When CaFeO3 in Pnma is calculated with DFT-HSE06, the calculated band gap is 0.31 eV.